## Au3Cd (space group Pm-3m)
r²SCAN+SOC + Boltzmann transport results
remark: the same calculation in r2SCAN missed its lab check
resistivity due to electron-phonon scattering at 295 K: 7.62 uOhm cm
resistivity due to electron-phonon scattering at 373 K: 9.67 uOhm cm
resistivity due to electron-phonon scattering at 673 K: 17.5 uOhm cm

## L12 ScIr3 (space group Pm-3m)
r²SCAN+SOC + Boltzmann transport results
remark: the same calculation in r2SCAN missed its lab check; the mean free path is too short for Boltzmann transport to be reliable
resistivity due to electron-phonon scattering at 295 K: 28.0 uOhm cm
resistivity due to electron-phonon scattering at 373 K: 35.2 uOhm cm
resistivity due to electron-phonon scattering at 673 K: 59.3 uOhm cm

## CsCl-type MgRh (space group Pm-3m)
PBEsol + Boltzmann transport results
remark: the same calculation in r2SCAN missed its lab check
resistivity due to electron-phonon scattering at 295 K: 4.97 uOhm cm
resistivity due to electron-phonon scattering at 373 K: 6.43 uOhm cm
resistivity due to electron-phonon scattering at 673 K: 11.9 uOhm cm

## Au2ScAl (space group Fm-3m)
r²SCAN + Boltzmann transport results
remark: this method missed its lab check; the phonons aren't converged; the lattice has imaginary phonons at 295 K in one or more functionals; the mean free path is too short for Boltzmann transport to be reliable
resistivity due to electron-phonon scattering at 295 K: 42.4 uOhm cm
resistivity due to electron-phonon scattering at 373 K: 52.6 uOhm cm
resistivity due to electron-phonon scattering at 673 K: 88.4 uOhm cm

## Heusler Cu2ZrAl
r²SCAN+SOC + Boltzmann transport results
remark: the same calculation in r2SCAN missed its lab check
resistivity due to electron-phonon scattering at 295 K: 17.0 uOhm cm
resistivity due to electron-phonon scattering at 373 K: 21.7 uOhm cm
resistivity due to electron-phonon scattering at 673 K: 39.4 uOhm cm

## Li2AuGa (space group F-43m)
r²SCAN + Boltzmann transport with electron-phonon scattering results
remark: this method missed its lab check
resistivity due to electron-phonon scattering at 295 K: 8.53 uOhm cm
electron mean free path λ at 295 K, from the ρλ product and the phonon-limited resistivity: 10.5 nm

## LuGe2 (space group Cmcm)
PBEsol + Boltzmann transport results
remark: the same calculation in r2SCAN missed its lab check
a-axis phonon-limited resistivity at 295 K: 19.4 uOhm cm
ρ_b(295 K), phonon-limited: 28.1 uOhm cm
ρ_c(295 K), phonon-limited: 13.3 uOhm cm
direction-averaged phonon-limited resistivity at 295 K: 18.4 uOhm cm

## Ta2N (space group P-3m1)
PBEsol + Boltzmann transport with electron-phonon scattering results
remark: the same calculation in r2SCAN missed its lab check
a-axis phonon-limited resistivity at 295 K: 17.0 uOhm cm
ρ_c(295 K), phonon-limited: 10.7 uOhm cm
phonon-limited electrical resistivity at 295 K from the direction-averaged conductivity: 14.2 uOhm cm
electron mean free path λ at 295 K, from the ρλ product and the phonon-limited resistivity: 7.05 nm

## D022 Al3V, D022 structure
r²SCAN + Boltzmann transport results
remark: this method missed its lab check
a-axis phonon-limited resistivity at 295 K: 37.6 uOhm cm
ρ_c(295 K), phonon-limited: 26.5 uOhm cm
direction-averaged phonon-limited resistivity at 295 K: 33.0 uOhm cm

## face-centered cubic K
PBEsol + Boltzmann transport with electron-phonon scattering results
resistivity due to electron-phonon scattering at 295 K: 5.19 uOhm cm
electron mean free path λ at 295 K, from the ρλ product and the phonon-limited resistivity: 42.0 nm

## MnP-type WP, axes b < a < c
r²SCAN + Boltzmann transport with electron-phonon scattering results
remark: this method missed its lab check
a-axis phonon-limited resistivity at 295 K: 28.9 uOhm cm
ρ_b(295 K), phonon-limited: 35.6 uOhm cm
ρ_c(295 K), phonon-limited: 66.5 uOhm cm
phonon-limited electrical resistivity at 295 K from the direction-averaged conductivity: 38.6 uOhm cm
electron mean free path λ at 295 K, from the ρλ product and the phonon-limited resistivity: 4.40 nm

## PdAl2 (space group Fm-3m)
PBEsol + Boltzmann transport with electron-phonon scattering results
remark: the same calculation in r2SCAN missed its lab check
resistivity due to electron-phonon scattering at 295 K: 6.00 uOhm cm
electron mean free path λ at 295 K, from the ρλ product and the phonon-limited resistivity: 13.0 nm

## B2 CuBe
PBEsol + Boltzmann transport results
remark: the same calculation in r2SCAN missed its lab check
resistivity due to electron-phonon scattering at 295 K: 3.99 uOhm cm
resistivity due to electron-phonon scattering at 373 K: 5.36 uOhm cm
resistivity due to electron-phonon scattering at 673 K: 10.4 uOhm cm

## YPd (space group Cmcm)
r²SCAN + Boltzmann transport results
remark: this method missed its lab check
a-axis phonon-limited resistivity at 295 K: 15.2 uOhm cm
ρ_b(295 K), phonon-limited: 26.8 uOhm cm
ρ_c(295 K), phonon-limited: 10.8 uOhm cm
direction-averaged phonon-limited resistivity at 295 K: 15.3 uOhm cm

## IrO2 (space group P42/mnm)
r²SCAN + Boltzmann transport results
remark: this method missed its lab check
a-axis phonon-limited resistivity at 295 K: 7.18 uOhm cm
ρ_c(295 K), phonon-limited: 11.9 uOhm cm
direction-averaged phonon-limited resistivity at 295 K: 8.27 uOhm cm

## LiIr3 (space group Imm2), axes a < c < b
r²SCAN + Boltzmann transport with electron-phonon scattering results
remark: this method missed its lab check
a-axis phonon-limited resistivity at 295 K: 9.06 uOhm cm
ρ_b(295 K), phonon-limited: 22.9 uOhm cm
ρ_c(295 K), phonon-limited: 16.9 uOhm cm
phonon-limited electrical resistivity at 295 K from the direction-averaged conductivity: 14.1 uOhm cm
electron mean free path λ at 295 K, from the ρλ product and the phonon-limited resistivity: 5.32 nm

## B19 WIr
PBEsol + Boltzmann transport results
remark: the same calculation in r2SCAN missed its lab check
a-axis phonon-limited resistivity at 295 K: 9.92 uOhm cm
ρ_b(295 K), phonon-limited: 9.90 uOhm cm
ρ_c(295 K), phonon-limited: 10.4 uOhm cm
direction-averaged phonon-limited resistivity at 295 K: 10.1 uOhm cm

## Cu2Al3 (space group P-3m1)
r²SCAN + Boltzmann transport with electron-phonon scattering results
remark: this method missed its lab check
a-axis phonon-limited resistivity at 295 K: 6.12 uOhm cm
ρ_c(295 K), phonon-limited: 7.54 uOhm cm
phonon-limited electrical resistivity at 295 K from the direction-averaged conductivity: 6.53 uOhm cm
electron mean free path λ at 295 K, from the ρλ product and the phonon-limited resistivity: 21.2 nm

## Heusler Ni2TaAl
RPBE + Boltzmann transport results
remark: the same calculation in r2SCAN missed its lab check; the lattice has imaginary phonons at 295 K in one or more functionals; the mean free path is too short for Boltzmann transport to be reliable
resistivity due to electron-phonon scattering at 295 K: 62.0 uOhm cm
resistivity due to electron-phonon scattering at 373 K: 77.5 uOhm cm
resistivity due to electron-phonon scattering at 673 K: 131 uOhm cm

## B2 ScAl
r²SCAN + Boltzmann transport results
remark: this method missed its lab check
resistivity due to electron-phonon scattering at 295 K: 14.5 uOhm cm
resistivity due to electron-phonon scattering at 373 K: 18.8 uOhm cm
resistivity due to electron-phonon scattering at 673 K: 35.4 uOhm cm

## 211 MAX phase Nb2AlC
r²SCAN + Boltzmann transport results
remark: this method missed its lab check
a-axis phonon-limited resistivity at 295 K: 11.9 uOhm cm
ρ_c(295 K), phonon-limited: 58.5 uOhm cm
direction-averaged phonon-limited resistivity at 295 K: 16.2 uOhm cm

## Heusler ScCu2In
RPBE + Boltzmann transport results
remark: the same calculation in r2SCAN missed its lab check
resistivity due to electron-phonon scattering at 295 K: 15.7 uOhm cm
resistivity due to electron-phonon scattering at 373 K: 19.9 uOhm cm
resistivity due to electron-phonon scattering at 673 K: 35.5 uOhm cm

## CaAg2Ge2 (space group I4/mmm)
r²SCAN+SOC + Boltzmann transport results
remark: the same calculation in r2SCAN missed its lab check
a-axis phonon-limited resistivity at 295 K: 14.1 uOhm cm
ρ_c(295 K), phonon-limited: 8.35 uOhm cm
direction-averaged phonon-limited resistivity at 295 K: 11.5 uOhm cm

## ScGe2 (space group Cmcm)
PBEsol + Boltzmann transport results
remark: the same calculation in r2SCAN missed its lab check
a-axis phonon-limited resistivity at 295 K: 17.4 uOhm cm
ρ_b(295 K), phonon-limited: 22.9 uOhm cm
ρ_c(295 K), phonon-limited: 11.6 uOhm cm
direction-averaged phonon-limited resistivity at 295 K: 16.0 uOhm cm

## Ir2P (space group Fm-3m)
r²SCAN + Boltzmann transport results
remark: this method missed its lab check; the lattice has imaginary phonons at 295 K in one or more functionals
resistivity due to electron-phonon scattering at 295 K: 3.78 uOhm cm
resistivity due to electron-phonon scattering at 373 K: 4.89 uOhm cm
resistivity due to electron-phonon scattering at 673 K: 9.10 uOhm cm

## Li2PdIn (space group F-43m)
r²SCAN+SOC + Boltzmann transport results
remark: the same calculation in r2SCAN missed its lab check
resistivity due to electron-phonon scattering at 295 K: 8.42 uOhm cm
resistivity due to electron-phonon scattering at 373 K: 10.9 uOhm cm
resistivity due to electron-phonon scattering at 673 K: 20.1 uOhm cm

## half-Heusler MgCuBi
RPBE + Boltzmann transport with electron-phonon scattering results
remark: the same calculation in r2SCAN missed its lab check
resistivity due to electron-phonon scattering at 295 K: 17.0 uOhm cm
electron mean free path λ at 295 K, from the ρλ product and the phonon-limited resistivity: 16.0 nm

## AlB2-type HfB2
RPBE + Boltzmann transport with electron-phonon scattering results
remark: the same calculation in r2SCAN missed its lab check
a-axis phonon-limited resistivity at 295 K: 4.82 uOhm cm
ρ_c(295 K), phonon-limited: 5.94 uOhm cm
phonon-limited electrical resistivity at 295 K from the direction-averaged conductivity: 5.14 uOhm cm
electron mean free path λ at 295 K, from the ρλ product and the phonon-limited resistivity: 43.1 nm

## half-Heusler MgAuSn
RPBE + Boltzmann transport results
remark: the same calculation in r2SCAN missed its lab check
resistivity due to electron-phonon scattering at 295 K: 9.30 uOhm cm
resistivity due to electron-phonon scattering at 373 K: 11.9 uOhm cm
resistivity due to electron-phonon scattering at 673 K: 21.7 uOhm cm

## delta-AuSn (space group P63/mmc)
r²SCAN + Boltzmann transport results
remark: this method missed its lab check
a-axis phonon-limited resistivity at 295 K: 10.6 uOhm cm
ρ_c(295 K), phonon-limited: 14.7 uOhm cm
direction-averaged phonon-limited resistivity at 295 K: 11.7 uOhm cm

## NiAs-type PtBi
PBEsol + Boltzmann transport with electron-phonon scattering results
remark: the same calculation in r2SCAN missed its lab check
a-axis phonon-limited resistivity at 295 K: 9.59 uOhm cm
ρ_c(295 K), phonon-limited: 14.4 uOhm cm
phonon-limited electrical resistivity at 295 K from the direction-averaged conductivity: 10.8 uOhm cm
electron mean free path λ at 295 K, from the ρλ product and the phonon-limited resistivity: 8.99 nm

## anti-NiAs-type RhB
PBEsol + Boltzmann transport results
remark: the same calculation in r2SCAN missed its lab check
a-axis phonon-limited resistivity at 295 K: 8.61 uOhm cm
ρ_c(295 K), phonon-limited: 5.55 uOhm cm
direction-averaged phonon-limited resistivity at 295 K: 7.28 uOhm cm